LiAg2Cl3 (I4/mmm) by PET-OMat-S+D3(BJ) (machine-learned potential) -> bulk modulus B0 44 GPa
La-Al-Ga compound La3AlGa3 (No. 44) by PBEsol -> bulk modulus B0 55 GPa
Ti2VSi3 (Amm2) by PBEsol -> bulk modulus B0 161 GPa
Cs2AgCuBr5Cl (No. 107) by SevenNet-l3i5 (machine-learned potential) -> bulk modulus B0 14 GPa
RuCoNiCu2Al5 (Amm2) by SevenNet-l3i5 (machine-learned potential) -> bulk modulus B0 163 GPa
Ta-Co-Cu-Al compound TaCoCuAl (No. 99) by PBEsol -> bulk modulus B0 188 GPa
BaSrMgS2Br2 (Cmcm) by PET-MAD-S 1.6 (machine-learned potential) -> bulk modulus B0 40 GPa
Nb-Ni-Al compound NbNi2Al (No. 123) by MACE-MPA-0 (machine-learned potential) -> bulk modulus B0 197 GPa
Mo-Ir-Rh-Ga compound MoIr2Rh4Ga (No. 123) by PBEsol -> bulk modulus B0 295 GPa
Mg-Sn compound Mg7Sn (No. 139) by MACE-MPA-0 (machine-learned potential) -> bulk modulus B0 39 GPa
Zr-Bi compound ZrBi (No. 129) by SG4 -> bulk modulus B0 85 GPa
RbTl2Tb3S6 (rubidium thallium terbium sulfide) (No. 12) by MACE-MPA-0+D3(BJ) (machine-learned potential) -> bulk modulus B0 45 GPa
YMn2Si (yttrium manganese silicide) (No. 160) by PBEsol -> bulk modulus B0 133 GPa
Zr2WVC4 (zirconium tungsten vanadium carbide) (No. 160) by PET-OMAD-S (machine-learned potential) -> bulk modulus B0 270 GPa
Pd8Sn (I4/mmm) by SevenNet-l3i5 (machine-learned potential) -> bulk modulus B0 157 GPa
Sc2Zr2Se3S3 (No. 6) by r2SCAN -> bulk modulus B0 48 GPa